DFT results

[HSE06+D3] SeO2 (space group P212121), window: 700 1400: wavenumber of the most intense Raman band in the 700–1400 cm⁻¹ region at the HSE06 level = 925 cm-1, HSE06 differential Raman cross section per unit volume of the most intense peak between 700 and 1400 cm⁻¹ = 659.1 10⁻⁹ per cm and steradian, total Raman scattering efficiency in the 700–1400 cm⁻¹ range (HSE06, LO modes excluded) = 686.9 10⁻⁹ per cm and steradian, integrated intensity of the strongest Raman peak between 700 and 1400 cm⁻¹ relative to the whole spectrum (HSE06) = 30 %, ω_max(Γ) in HSE06 without LO-TO splitting = 1005 cm-1